YTaN2 [P63/mmc]
functional: r²SCAN+rVV10
remark: the crystal is unstable
−ΔE for reaction with Mg(s): 0.90 eV per Mg atom